Simulation summary

VNb₅N₆ (P6̄m2, #187), -1% biaxial strain in the (11-20) plane / PBE / strain component in the direction normal to (112̄0) 0.653 %
MnFe₂CoNi₈ (Pmm2, #25) / MACE-MPA-0 (machine-learned potential) / formation energy per atom -0.09 eV/atom